First-principles data

underdense amorphous InGaZnO4 of density 5.53 g/cm³, O atom (bonded to 2 In, 1 Ga and 1 Zn; to 1 In, 1 Ga and 1 Zn without the defect; 3.76 Å from the defect) at interstitial H (charge +1; as a hydroxyl; nearest metals Ga at 2.5 Å, In at 2.7 Å, In at 2.7 Å, In at 2.8 Å and Zn at 3.1 Å) | r²SCAN (remark: such values missed their lab check; a learned potential made the glass) | ¹⁷O quadrupolar coupling constant C_Q 4.53 MHz | quadrupolar asymmetry 0.42